First-principles data

r²SCAN predicts that tetragonal Hf<sub>4</sub>ZnGa [I422] has a resistivity at 300 K of 62.7 μΩ cm.
AM05 predicts that Ta4WMoRu2 [Amm2] (remark: doubtful: it includes the strain energy of another functional's geometry) has an energy of formation of -0.30 eV per atom.
PET-MAD-S 1.6 (machine-learned potential) gives Ra2CdSeO6 [Fm-3m] a lowest optical phonon at the zone centre (negative if imaginary) of 107.1 cm⁻¹.
SOGGA gives trigonal BSF [P3m1] a calculated band gap of 3.74 eV.
DFT-LDA predicts that trigonal HfSn<sub>2</sub>O<sub>6</sub> [P-31m] (+2.4% uniaxial strain along [0001]) has a volume of 12.0 Å³ per atom.
SOGGA11 gives monoclinic Ga<sub>2</sub>PSb [C2/m] (remark: without LO-TO splitting) a top optical phonon of 192 cm⁻¹.
AM05 gives tetragonal CsRbK<sub>4</sub>Te<sub>2</sub>H<sub>2</sub> [I4/mmm] a volume of 33.0 Å³ per atom.
PET-OMAD-S (machine-learned potential) predicts that Si3C [P-3m1] (remark: without LO-TO splitting) has a top optical phonon of 737 cm⁻¹.
r2SCAN+D3(BJ) gives monoclinic La<sub>4</sub>O<sub>2</sub>Te<sub>3</sub>S [Cm] (remark: doubtful: it includes the strain energy of another functional's geometry) an energy of mixing from La2OS2 and La2OTe2 in the Ibam structure of 40.96 meV/atom.
vdW-DF2 gives GaAl3PAs3 [Cm] (-1.5% biaxial strain in the (010) plane) an energy relative to the unstrained cell of 4.723 meV/atom and a mean in-plane stress, positive in tension of -2.081 GPa.
HISS predicts that AgInSeS [I212121] has an energy of mixing from AgInSe2 and AgInS2 in the I-42d structure of 4.305 meV/atom.
PET-MAD-S 1.6+D3(BJ) (machine-learned potential) predicts that monoclinic Bi<sub>4</sub>Se<sub>4</sub>I<sub>3</sub>Cl [Cm] has a shear modulus (Hill average) of 11.37 GPa, a Young's modulus (Hill average) of 28.68 GPa, a highest zone-centre vibration of the computed cell of 189.5 cm⁻¹, an energy of mixing from BiSeI and BiSeCl in the P63mc structure of 5.452 meV/atom and a Poisson's ratio (Hill average) of 0.261.
r²SCAN gives orthorhombic Ta<sub>3</sub>Ga<sub>4</sub> [Immm] a volume of 16.1 Å³ per atom.
B3PW91 predicts that trigonal GaB<sub>2</sub>P<sub>3</sub> [P3m1] (at 16 GPa) (remark: doubtful: the step to a band edge, which was taken from another method's bands, may not hold here) has a calculated band gap of 0.72 eV.
MACE-MPA-0 (machine-learned potential) gives Cu2SiS3 [Imm2] (remark: without LO-TO splitting) a top optical phonon of 512 cm⁻¹.
r²SCAN predicts that hexagonal V<sub>2</sub>ZnN [P6<sub>3</sub>/mmc] has a resistivity from phonons at 300 K (in the basal plane) of 36.15 μΩ cm, a resistivity from phonons at 300 K (along c) of 40.97 μΩ cm, an electron-phonon coupling constant λ of 0.551 and an electrons' mean free path at 300 K of 3.502 nm.